compound; space group; method; wavelength (dip in reflectance) [nm]; reflectance (dip in reflectance) [%]
Zr3Rh2Zn; P4/mmm; r2SCAN meta-GGA; 400; 36